Computed values

| Formula | Space group | Case | Method | Remark | Result |
|---|---|---|---|---|---|
| Ga2AlIn3N6 | P31m | neutral point defect Ga_In, 36 atoms per supercell | PBE+D3(BJ) | - | calculated largest spacing between adjacent energy levels near the Fermi level 0.797 eV; calculated energy of the lowest unoccupied state relative to the highest occupied state 0.797 eV |
| orthorhombic PdS2 | Pbca | sheet, 4 layers | r²SCAN | - | VBM depth below vacuum 5.13 eV |
| Ge2Si | Imma | (100) face, H-terminated 4.0 Å slab | LDA | - | VBM depth below vacuum 4.76 eV |
| Ge3SiO8 | P2/m | Al substituting for Si, 1 in 4 | PBE | - | ΔE_sub 0.49 eV |
| WVO5 | Pm | - | PBEsol | - | density of electronic states g(E) within roughly 0.4 eV on either side of the Fermi level 0.304 states/eV per atom; spin polarisation in the vicinity of the Fermi level 54.93 %; maximum local spin moment 0.545 μB |
| BiSb3Se3Te3 | Pm | 2D slab, 3 monolayers | revPBE+D3(BJ) | doubtful | CBM depth below vacuum 4.17 eV |
| ordered Sn0.25Si0.75C | P3m1 | - | HSE06@PBE | - | calculated bandgap 1.95 eV |
| Ca2MgP2O8 | R-3m | - | PBE | doubtful | orientationally averaged effective hole mass (harmonic average) 2.696 m_0 |
| lanthanum tritelluride | - | 2D slab | PBE | - | lattice constant a 4.420 angstrom; average nearest-neighbor distance 3.194 angstrom; out-of-plane distance between the outermost atoms 9.628 angstrom; mean separation ⟨d⟩ between lanthanum and its 9 closest neighbors 3.361 angstrom |
| potassium bismuth disulfide | R-3m | (11-20) face, 10.4 Å slab | PET-OMat-S (machine-learned potential) | - | surface energy σ 0.41 J/m² |
| BiSbS3 | Cm | sheet, 1 layer | PBE+D3(BJ) | - | electron band mass 0.28 m_0 |
| Al4Ga3P7 | R3m | - | HSE06@PBE | - | calculated largest spacing between adjacent energy levels near the Fermi level 2.262 eV; calculated energy of the lowest unoccupied state relative to the highest occupied state 2.262 eV |